First-principles data

Ni4Au3 in I4/mmm, (001) surface, 12.1 Å film / r2SCAN / magnetic moment per atom: 0.4 μ_B/atom
ordered Zr<sub>0.5</sub>Ti<sub>0.5</sub>Mn<sub>2</sub>, (10-10)-oriented slab, ~12 Å thick, outermost Mn replaced by Fe / PBEsol (remark: doubtful) / magnetic moment per atom: 0.1 μ_B/atom
hexagonal Ta<sub>2</sub>Fe<sub>3</sub>Co in #194 / HSE03 / magnetic moment per atom: 1.7 μ_B/atom
tungsten monoboride (WB), (100)-oriented slab, ~10 Å thick, outermost W replaced by V / PBEsol / magnetic moment per atom: 0.1 μ_B/atom
orthorhombic FeCoNi<sub>4</sub> (110) surface in #25, d<sub>slab</sub> = 8.0 Å / r²SCAN+rVV10 / magnetic moment per atom: 1.3 μ_B/atom
Cu3GeO4, (010) film, about 11 Å thick (on the ordered crystal's own axes), with S for the outermost O / HSE06 / magnetic moment per atom: 0.1 μ_B/atom
Co<sub>2</sub>Pt<sub>2</sub>NiAl, (010)-oriented slab, thickness t ≈ 7 Å (ordered-cell indices), Ru substitution at the outermost Al sites / r2SCAN / magnetic moment per atom: 1.1 μ_B/atom
tetragonal ordered CoGa<sub>0.8</sub>Al<sub>0.2</sub> (110) surface in #123, d<sub>slab</sub> = 4.0 Å / HSEsol / magnetic moment per atom: 0.8 μ_B/atom
trigonal FeCo<sub>3</sub>Pd<sub>2</sub> in #164 / PBEsol / magnetic moment per atom: 1.4 μ_B/atom
trigonal Cr<sub>2</sub>InCl<sub>6</sub> (10-11) surface in #162, d<sub>slab</sub> = 12.7 Å / r²SCAN+rVV10 / magnetic moment per atom: 0.8 μ_B/atom
orthorhombic MnAgIn<sub>2</sub>Se<sub>2</sub>S<sub>2</sub> in #42 / vdW-DF2 / magnetic moment per atom: 0.5 μ_B/atom
Ca4Mn5CuNi2As8 in Fmm2 / r2SCAN / magnetic moment per atom: 1.0 μ_B/atom
rhombohedral AuCrTe<sub>2</sub> (10-10) surface in #166, d<sub>slab</sub> = 5.7 Å / PBEsol / magnetic moment per atom: 0.9 μ_B/atom
orthorhombic MnCoO<sub>4</sub> (110) surface in #74, d<sub>slab</sub> = 8.0 Å / PBEsol / magnetic moment per atom: 0.3 μ_B/atom
orthorhombic Ti<sub>2</sub>VO<sub>6</sub> (100) surface in #58, d<sub>slab</sub> = 9.3 Å / HSE06 / magnetic moment per atom: 0.1 μ_B/atom
CoNi<sub>2</sub>, (001)-oriented slab, ~10 Å thick, outermost Ni replaced by Ru / HSE06 / magnetic moment per atom: 1.4 μ_B/atom
Co2CrS4 in P-42m / LDA / magnetic moment per atom: 0.0 μ_B/atom
cubic Cs<sub>2</sub>KMoCl<sub>6</sub> in #225 / revTPSS / magnetic moment per atom: 0.3 μ_B/atom
monoclinic VSnPt<sub>2</sub>Se<sub>8</sub> in #12, 2D sheet, 2L / r²SCAN+rVV10 / magnetic moment per atom: 0.1 μ_B/atom
IrRhCoAl3 in P4mm / LDA / magnetic moment per atom: 0.0 μ_B/atom
monoclinic Eu<sub>2</sub>Zn<sub>3</sub>In in #8 / PBEsol / magnetic moment per atom: 2.4 μ_B/atom
tetragonal Fe<sub>6</sub>Co (101) surface in #139, d<sub>slab</sub> = 8.3 Å / r2SCAN / magnetic moment per atom: 2.7 μ_B/atom
tetragonal VPt<sub>7</sub> (100) surface in #139, d<sub>slab</sub> = 9.7 Å / r2SCAN / magnetic moment per atom: 0.1 μ_B/atom
triclinic BaSrIrBiO<sub>6</sub> in #1 / rev-vdW-DF2 / magnetic moment per atom: 0.2 μ_B/atom
hexagonal MnMoP<sub>2</sub> (11-20) surface in #194, d<sub>slab</sub> = 8.0 Å / r2SCAN (remark: doubtful: the cell isn't fully relaxed) / magnetic moment per atom: 0.7 μ_B/atom
orthorhombic WV<sub>2</sub>IrO<sub>8</sub> (010) surface in #44, d<sub>slab</sub> = 9.9 Å / vdW-DF-C09 / magnetic moment per atom: 0.2 μ_B/atom
Pd2Mn3Ni2 in Fmm2 / r2SCAN (remark: doubtful: it relaxed to a cell whose proportions differ from the given one's by over 8%) / magnetic moment per atom: 2.0 μ_B/atom
tetragonal strontium cobalt tungstate / PBEsol (remark: not the ground state) / magnetic moment per atom: 0.3 μ_B/atom
Fe8Sn in I4/mmm, (001) surface, 5.3 Å film / LDA / magnetic moment per atom: 2.1 μ_B/atom
cubic Rb<sub>2</sub>MnI<sub>6</sub> (111) surface in #225, d<sub>slab</sub> = 6.4 Å / PBEsol / magnetic moment per atom: 0.3 μ_B/atom
tetragonal HoSF (100) surface in #129, d<sub>slab</sub> = 3.7 Å / r2SCAN / magnetic moment per atom: 1.3 μ_B/atom
tetragonal Hf<sub>5</sub>Mn<sub>4</sub>Ga (110) surface in #123, d<sub>slab</sub> = 4.5 Å / PBEsol / magnetic moment per atom: 0.7 μ_B/atom